{"compound": "amorphous Si3N4 with 4.3 F and 4.3 NH per nm²", "system": "B atom (bonded to 3 Cl, and to N of the surface) of intact adsorbed BCl3, coverage 0.86 per nm²", "method": "r2SCAN+rVV10", "remark": "one small patch, and a learned potential made the glass; the surface is metastable, as it has a lower form", "shortest bond length B-Cl [Å]": 1.82, "longest bond length B-Cl [Å]": 1.86, "bond length B-N (to the surface) [Å]": 1.58, "height above the adsorbate-free surface's top heavy atom [Å]": 0.6}